Calculated properties

the reaction Cu(hfac)(vtms)* → Cu(CF3C(O)CC(CF3)O)(vtms)* + H* on Cu(111) (hfac: hexafluoroacetylacetonate, vtms: vinyltrimethylsilane, SiC5H12) was studied in rev-vdW-DF2, where its C-H distance in the transition state (breaking bond) equals 1.87 Å, its magnitude of the transition state's imaginary frequency (rigid slab) equals 972 cm-1, its net Bader charge on the adsorbate in the transition state equals -0.81 e and its zero-point correction to the forward barrier equals -0.24 eV.
the reaction Rh(acac)(cod)* → Rh(cyclo[CH2CH2CHCHCH2CHCHCH])(acac)* + H* on Rh(211) precovered with 11.2 B per nm² (1.78 nm² cell, acac: acetylacetonate, cod: 1,5-cyclooctadiene) was studied in rev-vdW-DF2 (remark: the barrier may be far too high, as the path may not begin at the reactant's lowest pose), where its C-H distance in the transition state (breaking bond) equals 1.36 Å, its magnitude of the transition state's imaginary frequency (rigid slab) equals 532 cm-1, its net Bader charge on the adsorbate in the transition state equals -0.55 e and its zero-point correction to the forward barrier equals -0.18 eV.
Within rev-vdW-DF2, CH3CH2I* → CH3CHI* + H* on Mo(110) precovered with 2.7 CH2CHCH2/nm² (1.12 nm² surface supercell) (remark: the barrier may be too high, as the path starts above the reactants' lowest state; a reactant or product has no intact minimum; further bonds break past the saddle) is found to have a C-H distance in the transition state (breaking bond) of 1.44 Å, a magnitude of the transition state's imaginary frequency (rigid slab) of 1048 cm-1, a net Bader charge on the adsorbate in the transition state of -0.41 e and a zero-point correction to the forward barrier of -0.16 eV.
cleavage of hydrogen from surface-bound CH3CHCH2, with CH3CHCH and H both staying adsorbed, on Mo5Si3(110) terminated by silicon was studied in rev-vdW-DF2, where its C-H distance in the transition state (breaking bond) equals 1.65 Å, its magnitude of the transition state's imaginary frequency (rigid slab) equals 993 cm-1, its net Bader charge on the adsorbate in the transition state equals -1.51 e and its zero-point correction to the forward barrier equals -0.16 eV.